First-principles data

crystal & case & theory & remark & result \\
\hline
the Σ13 (510)[001] symmetric tilt grain boundary in bcc Ta & - & RPBE & not checked against measurements & work of separation 3.56 J/m² \\
V_O–Cl complex near the a-SiO$_{2}$/a-InGaZnO$_{4}$ interface & 1.2 Å into the amorphous InGaZnO4 from interface 2 & r²SCAN & one site in one model; one charge is only metastable; the glass itself may hold the carrier; the same calculation in HSE06 missed its lab check & transition level above valence band of amorphous InGaZnO4 (+1/0) 2.32 eV; transition level above valence band of amorphous InGaZnO4 (+1/-1) 2.30 eV; transition level above valence band of amorphous InGaZnO4 (0/-1) 2.29 eV \\
aqueous cleavage of the Si-H bond of Si(SiH3)(NH2)(OH)-H (a cluster model of silicon with nitrogen) by water & 3 further explicit waters, in pure water, associative path & ωB97M-V/SMD//B3LYP-D4 & this method missed its lab check; the change with temperature is unreliable; probably overstates the barrier, as another protonated group would leave first & Gibbs energy barrier at 80 °C (largest rise from the reactants or any minimum reached first) 90.6 kJ/mol; log10 of the Eyring rate per bond in s⁻¹ (80 °C, in pure water) -0.5; Gibbs energy barrier at 160 °C (largest rise from the reactants or any minimum reached first) 104.2 kJ/mol; log10 of the Eyring rate per bond in s⁻¹ (160 °C, in pure water) 0.4 \\
a-InGaZnO$_{4}$ obtained at a quenching rate of 3 K ps⁻¹ & O atom (bonded to 1 In, 2 Ga and 1 Zn; to 1 In, 1 Ga and 1 Zn without the defect; 2.48 Å from the defect) at an O vacancy holding two H (charge 0; as two H on metals; the missing O was bonded to 3 Ga; nearest metals Ga at 1.6 Å, Ga at 2.1 Å, Ga at 2.8 Å, Ga at 2.9 Å and Zn at 3.3 Å) & r²SCAN & such values missed their lab check; a learned potential made the glass; includes a lasting rearrangement of the glass & quadrupole coupling C_Q of ¹⁷O 3.76 MHz; field-gradient asymmetry η 0.70 \\
NH$_{2}$O⁻-mediated Si–N bond breaking in the SiF$_{3}$-NHSiH$_{3}$ cluster model of silicon nitride in water & 3 further explicit waters, etchant at 1 mol/L, associative path & PBE0-D3(BJ)/SMD//B3LYP-D4 & this method missed its lab check; the change with temperature is unreliable; ωB97M-V's Si-N barriers are far below those from measured etch rates & log10 of the Eyring rate per bond in s⁻¹ (80 °C, 1 mol/L of etchant) 6.4 \\
interstitial N at the Σ3 (112)[1-10] symmetric tilt grain boundary in CsCl-type NiAl & 1.24 solute atoms per nm² & GGA-PBEsol & not checked against measurements & segregation energy from the same sort of site in bulk NiAl (negative if bound) (most stable site) -0.65 eV \\
HfO$_{2}$(-111) (monoclinic, hydroxylated, 2.3 terminal OH nm⁻² + 2.3 bridging OH nm⁻²) & C atom (bonded to 3 H and N; one of 2 alike) of intact adsorbed SiMe3(NMe2), coverage 0.76 per nm² & HSE06 ΔSCF on r2SCAN+rVV10 geometries & not checked against measurements & core-level C 1s binding-energy shift (relative to C bonded to 3 H and N in gaseous SiMe3(NMe2)) -0.65 eV \\
substitutional As at a top-layer Si site of the Si/Ti-terminated TiSi(210) surface & axes b < c < a & rev-vdW-DF2 & - & height of As above the clean surface's top atoms 0.09 Å; displacement of As from the lattice site 0.10 Å; distance from As to the nearest Si 2.50 Å; distance from As to the nearest Ti 2.56 Å; Bader charge of As -1.21 e; largest displacement of a host atom 0.06 Å \\
epitaxial In$_{0.5}$Al$_{0.5}$As constrained to the in-plane lattice of its In$_{0.5}$Ga$_{0.5}$As(001) substrate & model's 16 As atoms bonded to two In, one Al and one Ga in the In0.5Ga0.5As in a stack & PBEsol on HSE06 geometries & atoms' shifts narrowly missed their lab check; one small model of the interface; the alloy is an ordered stand-in & mean initial-state As 3d binding-energy shift (relative to the mean line inside the In0.5Ga0.5As) -0.09 eV; lowest initial-state As 3d binding-energy shift (relative to the mean line inside the In0.5Ga0.5As) -0.09 eV; highest initial-state As 3d binding-energy shift (relative to the mean line inside the In0.5Ga0.5As) -0.08 eV \\
splitting of surface-bound Si$_{3}$H$_{8}$ into surface-bound SiH$_{3}$SiHSiH$_{3}$ and one hydrogen adatom on the nickel/silicon-terminated (010) face of NiSi (b the shortest axis, c the longest) & - & rev-vdW-DF2 & not checked against measurements; an adsorbate has partly split; the surface itself rearranges; a bond is so stretched that an adsorbate may be little more than its pieces & reaction energy (each species adsorbed separately) -0.86 eV \\
the reaction RuH(PF3)3* → RuH(PF3)2* + PF3* on Ru/Si-terminated CsCl-type RuSi(110) & - & harmonic transition-state theory on rev-vdW-DF2 & this method missed its lab check on barriers & log10 of the forward rate constant in s⁻¹ (200 °C) 3.4; log10 of the forward rate constant in s⁻¹ (300 °C) 5.0; log10 of the forward rate constant in s⁻¹ (400 °C) 6.1; log10 of the backward rate constant in s⁻¹ (300 °C, per site at unit coverages) 3.9 \\
TiN(111) having a complete layer of O at the next N positions with H on one O in three, as against amorphous SiO$_{2}$ with 4.1 OH/nm² & initial uptake of tricarbonyl(trimethylenemethane)ruthenium with no inhibitor, precursor at 10 Pa & transition-state theory on optB88-vdW//r2SCAN+rVV10 (no better than guessing on published processes) & r2SCAN+rVV10 missed its lab check on sticking probabilities; first steps on ideal surfaces, not a film's selectivity; one patch of a glass that a learned potential made; the reference surface relaxed to a lower form; the slab has a lower form; this approach missed its lab check on selectivity; uptake on oxidised TiN may be too low & log10 of the uptake rate on oxidised TiN over that on SiO2 (150 °C) -8.0 \\
the gas-phase dissociative ionization e⁻ + GeCl4(NMe3) → GeCl3(NMe3)⁺ + Cl + 2 e⁻ & - & PBE0-D3(BJ)//ωB97X-D3(BJ) & not checked against measurements & thermochemical threshold energy at 0 K 9.12 eV \\
AlMe2Cl adsorbed on AlN(0001), with NH2 on three in four of the top Al atoms and NH3 on the rest & coverage 1.00 per nm², intact & HSE06-D3//r2SCAN+rVV10 & not checked against measurements; the slab has an unscreened polarization field; counts from the monomer, though the vapour can be largely dimers & adsorption energy (negative if bound) -1.47 eV \\
one K adatom on free-standing graphene with a V2(H)4 divacancy, i.e. one H bonded to each of the 4 rim atoms & - & rev-vdW-DF2 on r2SCAN+rVV10 geometries & not checked against measurements & barrier to pass through the sheet from where it lands 4.33 eV \\
Be-substituted rocksalt MgO (4 Be_Mg per 16-f.u. cell) & one quasi-random cell, (001) film at +2% biaxial strain, space group P1 & r2SCAN+rVV10 & not checked against measurements & calculated band gap 5.34 eV \\
unimolecular decomposition of isolated Ga(SH)⁻ to SH⁻ and atomic Ga & - & ωB97M-V//ωB97X-D3(BJ) & not checked against measurements & dissociation energy at 0 K 1.50 eV \\
In-Ga-Zn oxide (amorphous, 1:3:2 metal atomic ratio) & O atom (of a hydroxyl; neighbours Ga at 1.90 Å (which has 4 O), Ga at 1.96 Å (4 O); H at 0.991 Å; 0.99 Å from the defect) at interstitial H (charge -1; as a hydroxyl; nearest metals Ga at 2.4 Å, Ga at 2.5 Å, Ga at 2.5 Å, Ga at 2.7 Å and In at 3.3 Å) & r²SCAN & not checked against measurements; a learned potential made the glass; it may ionize in a larger cell; metals trap two of the electrons, and in HSE06 such forms are almost never as stable as charge +1; without the cell's charged background, about 0.2 eV higher per unit of positive charge; with the core hole its sign may differ & initial-state O 1s binding-energy shift (relative to its element's mean in the defect-free film) 0.76 eV; initial-state O 1s binding-energy shift (relative to the same atom without the defect) 1.32 eV \\
gaseous Ni(CO)2(CNMe)⁺ & doublet, cation of: dicarbonyl(methyl isocyanide)nickel & ωB97X-D3(BJ) & - & highest Hirshfeld spin population on one carbonyl ligand 0.03; Hirshfeld spin population on the methyl isocyanide ligand 0.04 \\
silver impurity at the CSL Σ5 (210)[001] symmetric tilt boundary in fcc copper & one solute atom per 0.86 nm² & r²SCAN & this method missed its lab check & segregation energy from a substitutional site in bulk Cu (negative if bound) (most stable site) -0.59 eV \\
bare Si(001)(2×1) in a four-dimer periodic model & neutral Ga atom on Si's site, 1.18 nm² cell & r2SCAN+rVV10 & - & mean length of the Ga atom's bonds to the host (in the top atomic layer) 2.38 Å; mean length of the Ga atom's bonds to the host (in the second atomic layer) 2.41 Å; mean length of the Ga atom's bonds to the host (in the third atomic layer (between the dimer rows)) 2.40 Å; mean length of the Ga atom's bonds to the host (in the third atomic layer (under a dimer row)) 2.55 Å; mean length of the Ga atom's bonds to the host (in the fourth atomic layer (between the dimer rows)) 2.40 Å; mean length of the Ga atom's bonds to the host (in the fourth atomic layer (under a dimer row)) 2.42 Å \\
gas-phase ion-pair formation e⁻ + AlH2(OSiMe3) → AlH(OSiMe3)⁺ (rearranged) + H⁻ + e⁻ & - & B2GP-PLYP-D3(BJ)//ωB97X-D3(BJ) & not checked against measurements & thermochemical threshold energy at 0 K 9.48 eV \\
HCN on Si-terminated tetragonal WSi$_{2}$(112) & - & rev-vdW-DF2 & the surface itself rearranges & shortest bond from adsorbate C to surface Si 1.89 Å; shortest bond from adsorbate C to surface W 2.24 Å; shortest bond from adsorbate N to surface Si 1.83 Å; shortest bond from adsorbate N to surface W 2.21 Å; C-H bond length within the adsorbate 1.09 Å; C-N bond length within the adsorbate 1.44 Å \\
gallium zinc oxide (amorphous, 1 Ga per 1 Zn) & Zn atom (neighbours O at 1.89, 1.90, 1.95 and 2.34 Å; nearest metal Zn at 3.05 Å; 4.89 Å from the defect) at an O vacancy (charge +1; the missing O was bonded to 2 Ga and 2 Zn; nearest metals Zn at 1.9 Å, Ga at 2.0 Å, Ga at 2.5 Å, Zn at 2.6 Å and Zn at 3.1 Å) & LAK on r2SCAN geometries & not checked against measurements; a learned potential made the glass; the isotropic part lacks core polarization; this form is never the stable one in HSE06 & isotropic ⁶⁷Zn hyperfine coupling 12.3 MHz; principal ⁶⁷Zn hyperfine value (smallest in size) 11.5 MHz; principal ⁶⁷Zn hyperfine value (middle in size) 11.8 MHz; principal ⁶⁷Zn hyperfine value (largest in size) 13.5 MHz \\